Simulation summary

| Compound | Case | Functional | Remark | Infrared intensity (per cell, field normal to the surface) [km/mol] |
|---|---|---|---|---|
| SiO2(101) (α-cristobalite, 4.9 single silanols/nm²) | band of the bend of OH bonded to Hf and Si (the lower in wavenumber of 2 such; one mode per cell) at the reacting site before the step Hf-O-H* + SiH(NMe2)3 → Hf-O-SiH(NMe2)2* + HNMe2 (earlier: HfCl4 binds at O-H and loses Cl as HCl, then H2O replaces the grafted group's Cl with OH, releasing HCl (three times)), simulation cell of 1.6 nm² | GGA-PBEsol | not checked against measurements; less sure, as it couples to atoms that were held | 24 |